r2SCAN meta-GGA gives a (001) slab of β-iron monoboride (Pnma, orthorhombic) (5.9 Å thin film) (remark: doubtful: it includes the strain energy of another functional's geometry) a surface energy of 2.42 J/m2.